[r²SCAN] CaLuF5 (space group C2/c): theoretical direct gap E_g^dir = 7.49 eV
[HSE06] KTiPSe5 (space group C2/m): theoretical direct gap E_g^dir = 1.76 eV, theoretical electronic band gap E_g with SOC included = 1.63 eV
[HSE06] Ba2SrWN4 (space group Pmn21): theoretical direct gap E_g^dir = 2.59 eV, theoretical electronic band gap E_g with SOC included = 2.41 eV, theoretical smallest direct gap including spin–orbit coupling (SOC) = 2.59 eV
[r2SCAN+rVV10] Cs3Ac2ScS6 (space group C2/m): theoretical direct gap E_g^dir = 2.70 eV, theoretical electronic band gap E_g with SOC included = 2.55 eV